Calculated properties

HSE06 on r²SCAN geometries gives an O atom (bonded to 3 Ga at 1.82 to 1.91 Å) in Ga2O3 in the amorphous state (pristine, quenched model 4) (remark: such values missed their lab check; a learned potential made the glass) a ¹⁷O quadrupolar coupling constant C_Q of 6.85 MHz.
HSE06 on r²SCAN geometries predicts that an O atom (bonded to 2 Ga and 1 Zn at 1.81 to 2.05 Å) in underdense amorphous InGaZnO4 of density 5.24 g/cm³ (pristine, quenched model 3) (remark: such values missed their lab check; a learned potential made the glass) has a ¹⁷O quadrupolar coupling constant C_Q of 5.66 MHz.
HSE06 on r²SCAN geometries gives an O atom (bonded to 2 In and 2 Ga; 3.60 Å from the defect) at an O vacancy holding two H (charge 0; as two H on metals; the missing O was bonded to 2 In, 1 Ga and 1 Zn; nearest metals Ga at 2.0 Å, In at 2.4 Å, Zn at 2.4 Å, In at 2.5 Å and In at 3.2 Å) in amorphous In-Ga-Zn oxide (In:Ga:Zn = 4:1:1) (remark: such values missed their lab check; a learned potential made the glass) a ¹⁷O quadrupolar coupling constant C_Q of 2.34 MHz.
LAK on r²SCAN geometries predicts that an O atom (bonded to 3 In and 1 Zn; 3.58 Å from the defect) at interstitial H (charge -1; as a hydroxyl; nearest metals Zn at 2.5 Å, In at 2.6 Å, In at 2.8 Å, In at 2.9 Å and In at 2.9 Å) in amorphous InZnO_x (In/Zn = 5/1) (remark: such values missed their lab check; a learned potential made the glass; it may ionize in a larger cell; metals trap two of the electrons, and in HSE06 such forms are almost never as stable as charge +1; includes a lasting rearrangement of the glass) has a ¹⁷O quadrupolar coupling constant C_Q of -1.86 MHz.